DFT (PBEsol) gives K2NaSbO4 in I-4, No. 82 (remark: doubtful) a hole conductivity effective mass (directional harmonic mean) of 8.460 m_e.
hybrid DFT (HSE06) predicts that the RhPt3(100) surface in I4/mmm, No. 139 (film 9.7 angstroms in thickness) has a calculated energy gap of 0.00 eV.
DFT (PBEsol) gives Rb2NaAs in P63/mmc a c44 of 9.24 GPa, a Hill-averaged Poisson ratio of 0.247, an aggregate compressional wave velocity VP of 2.893 km s⁻¹, a transverse sound velocity vt of the polycrystalline aggregate of 1.677 km s⁻¹ and an elastic-constant Debye temperature TD of 169.3 K.
DFT (PBEsol) predicts that a neutral C interstitial (C_{i}) in ScCu5Ga7 in C2, No. 5 (26-atom supercell, referenced to the pure elements) has a defect formation energy of 2.96 eV.
rVV10 gives a (11-20)-oriented film of Y3C2 (≈7 Å thick, Y → Lu substitution at the outermost Y sites) a work function of 3.11 eV.
HSE12s predicts that the (001) surface of KNO2 in P21/c (10.1 Å film) has a calculated minimum direct energy gap of 4.987 eV.
hybrid DFT (HSE06) predicts that a substitutional In atom (InAg) in fcc silver (site fraction 1/27) has a substitutional energy of -0.28 eV.
DFT (r2SCAN) predicts that Mg6STeSe4 in C2/m, No. 12 has a hole conductivity effective mass (directional harmonic mean) of 0.424 m_e, a GH of 44.53 GPa, a Hill Young's modulus EH of 108.7 GPa, a mixing enthalpy with respect to C2/m Mg6SSe5 and C2/m Mg6STe5 of 17.71 meV atom⁻¹, a Hill-averaged Poisson ratio of 0.221 and an aggregate compressional wave velocity VP of 5.493 km s⁻¹.
OFR2 gives substitutional O on the N site (O_{N}) (next to 6 Ti) in Ti2V2AlN3 in P6_3/mmc, No. 194 (doped with 5.56% oxygen) an average DOS within approximately ±0.4 eV of the Fermi level of 0.547 states/eV per atom.
hybrid DFT (HSE06) gives the Rh2PtIn(100) surface in I4/mmm, No. 139 (film 8.0 angstroms in thickness) (remark: doubtful: it includes the strain energy of another functional's geometry) a γ_surf of 1.74 J/m².
HISS predicts that substitutional Zn on the Fe site (ZnFe) in Ba3Fe2InO9 in P-3m1, No. 164 (site fraction 1/4) has an average DOS within approximately ±0.4 eV of the Fermi level of 0.066 states/eV per atom, a spin polarisation in the vicinity of the Fermi level of 33.66 %, a total spin magnetic moment of the cell of 11.06 μ_B and a highest spin moment of any atom of 3.496 μ_B.
DFT (PBEsol) gives a neutral Cu-site vacancy (VCu) (9-fold site) in Sr3MgCu3 in P2_1/m, No. 11 (28-atom supercell) an average DOS within approximately ±0.4 eV of the Fermi level of 0.615 states/eV per atom.
DFT (r2SCAN) gives substitutional Ni on the Au site (NiAu) in LaAuZn2Ge in I4mm, No. 107 (site fraction 1/5) an average DOS within approximately ±0.4 eV of the Fermi level of 0.379 states/eV per atom.
DFT (r2SCAN) predicts that a (101) film of TaRu5Si4 (about 9 Å thick (on the ordered crystal's own axes), with Co for the outermost Ru) has a net magnetization of 0.06 μB/atom.
DFT (r2SCAN) gives a neutral Ir-on-Li antisite (IrLi) (site 2 of 2) in Li3IrO4 in P-1, No. 2 (32-atom supercell) a calculated largest energy gap near the Fermi level of 0.799 eV and a calculated electronic gap between occupied and empty levels of 0.000 eV.
N12 predicts that NbVSi in Pnma, No. 62 has an average DOS within approximately ±0.4 eV of the Fermi level of 0.500 states/eV per atom.